Calculated properties

crystal	space group	theory	remark	result
Mn3Cr2H5	P4/m, no. 83	r2SCAN meta-GGA	-	total magnetic moment per atom 0.0 μB/atom
VSr3Sb3	Pnma, no. 62	r2SCAN meta-GGA	-	total magnetic moment per atom 0.0 μB/atom
NbTi2NiN5	R3m, no. 160	r2SCAN meta-GGA	-	total magnetic moment per atom 0.0 μB/atom
NiPtS2	Pmna	r²SCAN+rVV10	-	total magnetic moment per atom 0.0 μB/atom
Tc2NdRbO6	R3, no. 146	r2SCAN meta-GGA	4f moments left out	largest local moment 1.48 μ_B; saturation magnetization 0.00 T; magnetic energy difference ΔE = E_other − E_FM (lowest-energy other order) -314.1 meV per magnetic atom
lithium iron nitride (Li3FeN2)	Ia-3, no. 206	HSE06 hybrid DFT	-	calculated band-gap energy 3.3 eV
Y2MgAl4TiO12	Pm	r2SCAN meta-GGA	-	average volume per atom 10 Å³ per atom
Tl2HgS4	I-4	G0W0 with spin-orbit coupling	-	calculated band-gap energy 1.1 eV
LaW2As5	P-1	r²SCAN+rVV10	-	formation energy -0.4 eV atom⁻¹
MoSiO4	C2/m, no. 12	HSE06 hybrid DFT	-	average volume per atom 9 Å³ per atom
In2B	P6/mmm, no. 191	r2SCAN meta-GGA	-	total magnetic moment per atom 0.0 μB/atom
MoTiCoS6	Pm, no. 6	r²SCAN+rVV10	-	average volume per atom 17 Å³ per atom